Computed values

formula & symmetry & theory & result \\
\hline
Ta3LaO9 & C2/m, No. 12 & r2SCAN & hole effective mass at 11° from the normal to the ab plane 2.2 m₀; hole effective mass along b 3.1 m₀; effective hole mass along a direction 11° from the a axis 3.2 m₀ \\
Na2SrAl4Si4O16 & Iba2 & r2SCAN & hole effective mass along a 7.6 m₀; m*h,∥c 8.0 m₀; hole effective mass along b 15 m₀ \\
Ag2Al2Se3S & C2 & r2SCAN & hole effective mass at 20° from the normal to the ab plane 1.0 m₀; hole effective mass along b 1.4 m₀; effective hole mass along a direction 20° from the a axis 2.2 m₀ \\
CdLiRbS2 & C2/m, No. 12 & r2SCAN+rVV10 & effective hole mass along a direction 3° from the a axis 0.60 m₀; hole effective mass along b 2.2 m₀; hole effective mass at 3° from the normal to the ab plane 7.0 m₀ \\
TiVO4 & Cm & r2SCAN+U & hole effective mass along b 1.8 m₀; hole eff. mass (10° from bc-plane normal) 5.8 m₀; hole effective mass at 10 degrees from the crystallographic c direction 40 m₀ \\
MnBiO3 & P21/c, No. 14 & r2SCAN+U & mh* at 12° from [10−1] 0.78 m₀; mh* at 14° from [101] 1.6 m₀; hole effective mass along b 1.9 m₀ \\
SrBe2As2 & P-3m1 & r2SCAN & hole effective mass in the ab plane 0.27 m₀; m*h,∥c 0.62 m₀ \\
Nb4Bi5AgO18 & Cm, No. 8 & r2SCAN & hole effective mass along a 1.8 m₀ \\
Fe2Se3O12 & P21/c, No. 14 & r2SCAN+U & hole eff. mass (7° from bc-plane normal) 9.9 m₀; hole effective mass along b 11 m₀; hole effective mass at 7 degrees from the crystallographic c direction 18 m₀ \\
Mn2Co2MgO8 & Imm2, No. 44 & r2SCAN+U & m*h,∥c 2.5 m₀; hole effective mass along a 2.9 m₀; hole effective mass along b 6.6 m₀ \\
Al2Se2BrCl & Cm, No. 8 & r2SCAN+rVV10 & hole eff. mass (13° from bc-plane normal) 1.2 m₀; hole effective mass along b 2.2 m₀; hole effective mass at 13 degrees from the crystallographic c direction 2.5 m₀ \\
TiK2Si6O15 & P-1, No. 2 & r2SCAN & mh* at 12° from [111] 2.7 m₀; mh* at 7° from [1−11] 5.0 m₀; mh* at 17° from [10−1] 39 m₀ \\